Simulation summary

| Formula | Space group | Functional | Remark | Result |
|---|---|---|---|---|
| Ba2CN2Cl2 | C2/m | HSE | doubtful | hole effective mass (harmonic mean over directions) 5.744 m0 |
| K2ScInI4Br2 | P-1 | AM05 | - | hole effective mass (harmonic mean over directions) 0.890 m0 |
| ordered In0.4Al0.6As0.6P0.4 | Imm2 | GGA-PBEsol | - | hole effective mass (harmonic mean over directions) 0.204 m0; arithmetic mean of the Voigt and Reuss shear moduli 35.84 GPa; VRH Young's modulus 91.89 GPa; isotropic Poisson ratio (VRH) 0.282; Vickers hardness HV from an empirical formula 5.411 GPa |
| Ba5SrS2Se4 | C2/m | DFT-LDA | - | hole effective mass (harmonic mean over directions) 0.467 m0 |
| PbGe4SeTe4 | I4/mmm | HLE17 | doubtful | hole effective mass (harmonic mean over directions) 0.100 m0 |
| CdMg7S5Se3 | P3m1 | r²SCAN | - | hole effective mass (harmonic mean over directions) 0.792 m0 |
| Pb2CdSnTe4 | R3m | optB88-vdW | - | hole effective mass (harmonic mean over directions) 0.310 m0 |
| ordered LiTa0.5Nb0.5O3 | Imm2 | AM05 | - | hole effective mass (harmonic mean over directions) 1.667 m0 |
| Cs2SrMg2S4 | C2/m | r²SCAN | doubtful | hole effective mass (harmonic mean over directions) 1.135 m0 |
| ordered Cd2Si0.5Ge0.5O4 | F-43m | HLE16 | - | hole effective mass (harmonic mean over directions) 1.666 m0 |
| FrPbF3 | R3c | r²SCAN+SOC | - | hole effective mass (harmonic mean over directions) 0.667 m0 |
| ordered ZnAl0.75Ga0.25AsO | P1 | r²SCAN | - | hole effective mass (harmonic mean over directions) 0.711 m0 |